Simulation summary

With r2SCAN+SOC, we obtain for a scandium dopant on a calcium site in Ca2Zn7Al [P-4m2, tetragonal] (1 in every 8 substituted) (remark: doubtful: it includes the strain energy of another functional's geometry) a ΔE_sub of 0.10 eV.

With DFT (r2SCAN), we obtain for SrAu2SnSe3S [P1] a formation energy from the elements of -0.78 eV/atom.

With DFT (r2SCAN), we obtain for a (100) slab of MnPt7Ge2 [I4/mmm, tetragonal] (5.9 Å thin film) a net magnetization of 0.43 μB per atom.

Calculations on a (010) slab of Sr3Mg2Al4 [C2/m, monoclinic] (7.2 Å thin film) with optB88-vdW (remark: doubtful: it includes the strain energy of another functional's geometry) yield a specific surface energy of 0.81 J m-2.

With PET-OMAD-S (machine-learned potential), we obtain for Cu5AlZnGa [Fmm2, orthorhombic] a cell volume per atom of 12.3 Å³/atom.

With rev-vdW-DF2, we obtain for a gallium dopant on an antimony site in Sr4Bi2Sb [I-42d, tetragonal] (1 in every 4 substituted) (remark: doubtful: it includes the strain energy of another functional's geometry) a ΔE_sub of 1.54 eV.

With EAM (force field), we obtain for FePdNi3 [P-1, triclinic] a bulk modulus K of 147 GPa.

With DFT (r2SCAN), we obtain for a neutral vacant aluminum site (12-fold site) in In6Al7 [R-3m, rhombohedral] (Al-rich limit, 26-atom supercell) (remark: doubtful) a formation energy of 0.08 eV.

Calculations on a (100) slab of BaMgY2O5 [Immm, orthorhombic] (7.5 Å thin film) with HSE12 yield a calculated direct gap E_g,dir of 3.985 eV.

Calculations on a zinc dopant on a magnesium site in Mg3Co4Si4 [I-43m, cubic] (1 in every 12 substituted) with r2SCAN+SOC yield an electronic DOS in a window of about ±0.4 eV centered on the Fermi energy of 0.400 states/eV per atom.

Calculations on a (110) slab of Pt4NiAg [P4/mmm, tetragonal] (5.8 Å thin film) with BEEF-vdW yield a net magnetization of 0.20 μB per atom.

Calculations on a titanium dopant on a zirconium site (site 3 of 4) in HfZr4C2N3 [I4mm, tetragonal] (1 in every 20 substituted) with PET-OMat-S (machine-learned potential) yield a ΔE_sub of 0.31 eV.

Calculations on a (001) slab of ScNbGe [I4/mmm, tetragonal] (22.2 Å thin film) with DFT (PBEsol) yield a specific surface energy of 1.10 J m-2.

Calculations on a neutral vacant silicon site (site 4 of 5) in ordered Sn0.375Si0.625 [P3m1, trigonal] (32 atoms/cell) with DFT (PBEsol) (remark: doubtful) yield an electronic DOS in a window of about ±0.4 eV centered on the Fermi energy of 0.248 states/eV per atom.

Calculations on a cadmium dopant on a calcium site in CaFeCoC2 [I-4m2, tetragonal] (1 in every 5 substituted) with MACE-MPA-0 (machine-learned potential) yield a ΔE_sub of 2.48 eV.

With r2SCAN+rVV10, we obtain for the (110) surface of Ti5Ni3 [P4/mmm] (4.2 Å film) a vacuum work function of 4.01 eV.

Calculations on a (100) slab of Ba2As [I4/mmm, tetragonal] (4.9 Å thin film) with DFT (PBEsol) yield a vacuum work function of 2.12 eV.

With hybrid DFT (HSE06), we obtain for Ga2Al2BP5 [Cm] (remark: doubtful: it includes the strain energy of another functional's geometry) a formation energy referenced to the Cm phases of Ga2Al3P5 and Ga2B3P5 of 61.27 meV/atom.

With HISS, we obtain for a neutral vacant platinum site in ZrPtSe2Te2 [P-3m1, trigonal] (24 atoms/cell) an electronic DOS in a window of about ±0.4 eV centered on the Fermi energy of 0.194 states/eV per atom.

Calculations on a rhodium dopant on a scandium site in B1 scandium monoselenide (1 in every 16 substituted) with PET-OMat-S (machine-learned potential) yield a ΔE_sub of 1.22 eV.

With DFT (PBEsol), we obtain for CsAuS2 [P4/mbm, tetragonal] a bulk modulus K of 26 GPa.

Calculations on a vanadium dopant on a tantalum site (site 2 of 2) in anosovite-type tantalum(V) nitride (1 in every 18 substituted) with PET-MAD-S 1.6 (machine-learned potential) yield a ΔE_sub of 1.55 eV.

Calculations on a (11-20) slab of Ir2BiO6 [P-31m, trigonal] (10.6 Å thin film) with hybrid DFT (HSE06) (remark: not the ground state; doubtful: it includes the strain energy of another functional's geometry) yield a specific surface energy of 1.14 J m-2.

Calculations on a (110) slab of Rb3TaSe2Po2 [Fmm2, orthorhombic] (21.2 Å thin film) with DFT (PBEsol) yield a VBM depth below vacuum of 4.81 eV.